Computed values

Calculations on Ta2O5 (space group Cmmm) with GGA-PBEsol (remark: doubtful) yield a m$_e$* of 0.39 m₀. Calculations on Pb2SSe (space group R3m) with PW91 yield a m$_e$* of 0.61 m₀. With GGA-PBEsol, we obtain for ordered PbS$_{0.2}$Te$_{0.8}$ (space group I4/mmm) (at 1.5 GPa) (remark: doubtful: the gap is so narrow that the bands may be inverted) a m$_e$* of 0.15 m₀. Calculations on ordered LiTa$_{0.5}$Nb$_{0.5}$O$_3$ (space group C2) with LAK yield a m$_e$* of 1.66 m₀. Calculations on ordered W$_{0.5}$Mo$_{0.5}$O$_3$ (space group Cmm2) (uniaxial strain ε = +1.5% along [001]) with GGA-PBEsol (remark: doubtful) yield a m$_e$* of 0.35 m₀. Calculations on WSSe (space group P$\bar{3}$m1) (+1% biaxial strain parallel to (0001)) with GFN1-xTB (tight binding) (remark: doubtful) yield a m$_e$* of 1.04 m₀. Calculations on ordered Ba$_{0.5}$Sr$_{0.5}$TiO$_3$ (space group Pmm2) (uniaxial strain ε = +0.75% along [100]) with GGA-PBEsol yield a m$_e$* of 0.58 m₀. With revTPSS, we obtain for Ge$_2$ZrSnO$_6$ (space group R3m) a m$_e$* of 0.69 m₀. With GGA-PBE, we obtain for rhombohedral BTO (+1.6% (10$\bar{1}$0) biaxial strain, out-of-plane dimension fixed) a m$_e$* of 2.21 m₀. Experiment gives unstrained BaTiO3 (phase not stated) an electron mass of 10 m_e (smallest effective mass, slightly oxygen-deficient). With GGA-PBE, we obtain for NaMgBO3 (space group C2/c) (-1% uniaxial strain along [100]) a m$_e$* of 0.46 m₀. With GGA-PBEsol, we obtain for CdAgPO4 (space group Cmcm) (-1.5% biaxial strain in the (001) plane, other dimensions held) a m$_e$* of 0.36 m₀. Calculations on GeSi$_2$N$_4$ (space group R3m) with GGA-PBE yield a m$_e$* of 0.38 m₀. Calculations on ScPb$_2$NbO$_6$ (space group Pmm2) (-1% biaxial strain parallel to (010)) with mBJ (remark: doubtful) yield a m$_e$* of 1.21 m₀. With GGA-PBEsol, we obtain for La4Y2O9 (space group C2/m) (-0.75% biaxial strain in the (100) plane) a m$_e$* of 1.18 m₀. With GGA-PBEsol, we obtain for Sc$_2$InGa$_3$N$_6$ (space group Pm) (-1% biaxial strain parallel to (001)) a m$_e$* of 0.23 m₀. With r²SCAN, we obtain for SiS2 (space group C2) a m$_e$* of 0.64 m₀.